C2H13B11KNO [C2/m]
functional: r²SCAN+rVV10
K/G: 2.22
speed of sound (longitudinal): 4.30 km/s
shear sound velocity: 2.28 km/s
mean sound speed: 2.55 km/s
characteristic Debye temperature Θ: 358 K
minimum lattice thermal conductivity: 1.1 W/mK

C2H4N12 [P21/c]
functional: r²SCAN+rVV10
K/G: 1.86
speed of sound (longitudinal): 3.88 km/s
shear sound velocity: 2.17 km/s
mean sound speed: 2.42 km/s
characteristic Debye temperature Θ: 329 K
minimum lattice thermal conductivity: 0.96 W/mK

europium(II) borohydride [Pbcn]
functional: r2SCAN meta-GGA
K/G: 2.16
speed of sound (longitudinal): 3.55 km/s
shear sound velocity: 1.90 km/s
mean sound speed: 2.12 km/s
characteristic Debye temperature Θ: 297 K
minimum lattice thermal conductivity: 0.91 W/mK

TiFeCo2 [Fm-3m]
functional: r2SCAN meta-GGA
remark: metallic, and in good metals electrons carry most of the heat
K/G: 1.73
speed of sound (longitudinal): 6.54 km/s
shear sound velocity: 3.73 km/s
mean sound speed: 4.15 km/s
characteristic Debye temperature Θ: 535 K
minimum lattice thermal conductivity: 1.5 W/mK

CaY2O4 [Cmcm]
functional: r2SCAN meta-GGA
K/G: 2.47
speed of sound (longitudinal): 6.49 km/s
shear sound velocity: 3.33 km/s
mean sound speed: 3.73 km/s
characteristic Debye temperature Θ: 459 K
minimum lattice thermal conductivity: 1.3 W/mK

Ta2NbRh [P42/mmc]
functional: r2SCAN meta-GGA
remark: metallic, and in good metals electrons carry most of the heat
K/G: 2.09
speed of sound (longitudinal): 5.26 km/s
shear sound velocity: 2.84 km/s
mean sound speed: 3.17 km/s
characteristic Debye temperature Θ: 367 K
minimum lattice thermal conductivity: 0.92 W/mK

FeRhIrPd [P4mm]
functional: r2SCAN meta-GGA
remark: metallic, and in good metals electrons carry most of the heat
K/G: 2.10
speed of sound (longitudinal): 5.28 km/s
shear sound velocity: 2.85 km/s
mean sound speed: 3.18 km/s
characteristic Debye temperature Θ: 394 K
minimum lattice thermal conductivity: 1.1 W/mK

ZnInGaTe4 [I-4]
functional: r²SCAN+rVV10
K/G: 1.76
speed of sound (longitudinal): 3.24 km/s
shear sound velocity: 1.84 km/s
mean sound speed: 2.05 km/s
characteristic Debye temperature Θ: 192 K
minimum lattice thermal conductivity: 0.38 W/mK

C8H12Ag2N4O6S [C2/c]
functional: r²SCAN+rVV10
K/G: 3.02
speed of sound (longitudinal): 4.08 km/s
shear sound velocity: 1.96 km/s
mean sound speed: 2.20 km/s
characteristic Debye temperature Θ: 307 K
minimum lattice thermal conductivity: 0.98 W/mK

Ca3Ag3Sb2P [P-62m]
functional: r2SCAN meta-GGA
remark: metallic, and in good metals electrons carry most of the heat
K/G: 1.68
speed of sound (longitudinal): 4.31 km/s
shear sound velocity: 2.48 km/s
mean sound speed: 2.76 km/s
characteristic Debye temperature Θ: 287 K
minimum lattice thermal conductivity: 0.63 W/mK

rubidium silicide [I41/acd]
functional: r2SCAN meta-GGA
K/G: 1.71
speed of sound (longitudinal): 3.29 km/s
shear sound velocity: 1.89 km/s
mean sound speed: 2.10 km/s
characteristic Debye temperature Θ: 193 K
minimum lattice thermal conductivity: 0.38 W/mK

Mg3Pt4Sn [I4/mmm]
functional: r2SCAN meta-GGA
remark: metallic, and in good metals electrons carry most of the heat
K/G: 2.25
speed of sound (longitudinal): 4.31 km/s
shear sound velocity: 2.28 km/s
mean sound speed: 2.55 km/s
characteristic Debye temperature Θ: 300 K
minimum lattice thermal conductivity: 0.77 W/mK

Mn5Si [Cmmm]
functional: r2SCAN meta-GGA
remark: metallic, and in good metals electrons carry most of the heat
K/G: 1.37
speed of sound (longitudinal): 5.34 km/s
shear sound velocity: 3.25 km/s
mean sound speed: 3.59 km/s
characteristic Debye temperature Θ: 453 K
minimum lattice thermal conductivity: 1.2 W/mK

Na2Ba6Nb2O9(PO4)2 [P-3m1]
functional: r2SCAN meta-GGA
K/G: 1.80
speed of sound (longitudinal): 5.37 km/s
shear sound velocity: 3.03 km/s
mean sound speed: 3.37 km/s
characteristic Debye temperature Θ: 409 K
minimum lattice thermal conductivity: 1.1 W/mK

ordered Ba0.8Sr0.2F2 [I4/m]
functional: r2SCAN meta-GGA
K/G: 2.36
speed of sound (longitudinal): 4.54 km/s
shear sound velocity: 2.36 km/s
mean sound speed: 2.64 km/s
characteristic Debye temperature Θ: 295 K
minimum lattice thermal conductivity: 0.72 W/mK

Tl4HfTe4 [R-3]
functional: r²SCAN+rVV10
K/G: 2.43
speed of sound (longitudinal): 2.24 km/s
shear sound velocity: 1.15 km/s
mean sound speed: 1.29 km/s
characteristic Debye temperature Θ: 120 K
minimum lattice thermal conductivity: 0.25 W/mK

La2Rh4Ge3Sb [P-4m2]
functional: r2SCAN meta-GGA
remark: metallic, and in good metals electrons carry most of the heat
K/G: 2.83
speed of sound (longitudinal): 4.76 km/s
shear sound velocity: 2.33 km/s
mean sound speed: 2.62 km/s
characteristic Debye temperature Θ: 291 K
minimum lattice thermal conductivity: 0.73 W/mK

BaGaSnH [P3m1]
functional: r2SCAN meta-GGA
K/G: 1.28
speed of sound (longitudinal): 3.90 km/s
shear sound velocity: 2.41 km/s
mean sound speed: 2.66 km/s
characteristic Debye temperature Θ: 273 K
minimum lattice thermal conductivity: 0.58 W/mK

La3TiBi5 [P63/mcm]
functional: r²SCAN+rVV10
remark: metallic, and in good metals electrons carry most of the heat
K/G: 1.87
speed of sound (longitudinal): 3.30 km/s
shear sound velocity: 1.84 km/s
mean sound speed: 2.05 km/s
characteristic Debye temperature Θ: 198 K
minimum lattice thermal conductivity: 0.41 W/mK

SrCa6La [C2/m]
functional: r2SCAN meta-GGA
remark: metallic, and in good metals electrons carry most of the heat
K/G: 1.96
speed of sound (longitudinal): 3.67 km/s
shear sound velocity: 2.02 km/s
mean sound speed: 2.25 km/s
characteristic Debye temperature Θ: 189 K
minimum lattice thermal conductivity: 0.34 W/mK

ordered Mg0.5Cd0.5O [Cm]
functional: r2SCAN meta-GGA
K/G: 3.63
speed of sound (longitudinal): 5.53 km/s
shear sound velocity: 2.48 km/s
mean sound speed: 2.80 km/s
characteristic Debye temperature Θ: 347 K
minimum lattice thermal conductivity: 1.0 W/mK

C26H46O4 [P-1]
functional: r²SCAN+rVV10
K/G: 2.12
speed of sound (longitudinal): 4.40 km/s
shear sound velocity: 2.37 km/s
mean sound speed: 2.64 km/s
characteristic Debye temperature Θ: 398 K
minimum lattice thermal conductivity: 1.3 W/mK

BaPd4BiAs2 [P4/mmm]
functional: r2SCAN meta-GGA
remark: metallic, and in good metals electrons carry most of the heat
K/G: 4.68
speed of sound (longitudinal): 3.30 km/s
shear sound velocity: 1.35 km/s
mean sound speed: 1.52 km/s
characteristic Debye temperature Θ: 161 K
minimum lattice thermal conductivity: 0.42 W/mK

NdBi2O4I [P4/mmm]
functional: r2SCAN meta-GGA
K/G: 1.82
speed of sound (longitudinal): 3.84 km/s
shear sound velocity: 2.16 km/s
mean sound speed: 2.40 km/s
characteristic Debye temperature Θ: 267 K
minimum lattice thermal conductivity: 0.63 W/mK

AgAlP2Se6 [C2]
functional: r²SCAN+rVV10
K/G: 1.86
speed of sound (longitudinal): 3.39 km/s
shear sound velocity: 1.90 km/s
mean sound speed: 2.11 km/s
characteristic Debye temperature Θ: 219 K
minimum lattice thermal conductivity: 0.49 W/mK

Cu2MnAlTe4 [I-42m]
functional: r²SCAN+rVV10
remark: metallic, and in good metals electrons carry most of the heat
K/G: 3.84
speed of sound (longitudinal): 3.66 km/s
shear sound velocity: 1.61 km/s
mean sound speed: 1.81 km/s
characteristic Debye temperature Θ: 180 K
minimum lattice thermal conductivity: 0.42 W/mK

Ba2MnS3 [Pnma]
functional: r²SCAN+rVV10
K/G: 1.75
speed of sound (longitudinal): 4.40 km/s
shear sound velocity: 2.51 km/s
mean sound speed: 2.79 km/s
characteristic Debye temperature Θ: 277 K
minimum lattice thermal conductivity: 0.58 W/mK

Sr2Sc2Bi2As [I4/mmm]
functional: r²SCAN+rVV10
remark: metallic, and in good metals electrons carry most of the heat
K/G: 1.71
speed of sound (longitudinal): 3.81 km/s
shear sound velocity: 2.18 km/s
mean sound speed: 2.43 km/s
characteristic Debye temperature Θ: 230 K
minimum lattice thermal conductivity: 0.46 W/mK

Y2AuSi2 [C2/m]
functional: r2SCAN meta-GGA
remark: metallic, and in good metals electrons carry most of the heat
K/G: 1.71
speed of sound (longitudinal): 5.06 km/s
shear sound velocity: 2.90 km/s
mean sound speed: 3.22 km/s
characteristic Debye temperature Θ: 350 K
minimum lattice thermal conductivity: 0.81 W/mK

ScSbSe3 [R3m]
functional: r²SCAN+rVV10
K/G: 1.66
speed of sound (longitudinal): 3.62 km/s
shear sound velocity: 2.09 km/s
mean sound speed: 2.32 km/s
characteristic Debye temperature Θ: 235 K
minimum lattice thermal conductivity: 0.50 W/mK

La3Rh4Al2 [C2/m]
functional: r2SCAN meta-GGA
remark: metallic, and in good metals electrons carry most of the heat
K/G: 5.33
speed of sound (longitudinal): 3.97 km/s
shear sound velocity: 1.54 km/s
mean sound speed: 1.74 km/s
characteristic Debye temperature Θ: 187 K
minimum lattice thermal conductivity: 0.51 W/mK

Mg(ClO3)2·2H2O [P21/c]
functional: r²SCAN+rVV10
K/G: 1.70
speed of sound (longitudinal): 4.42 km/s
shear sound velocity: 2.54 km/s
mean sound speed: 2.82 km/s
characteristic Debye temperature Θ: 381 K
minimum lattice thermal conductivity: 1.1 W/mK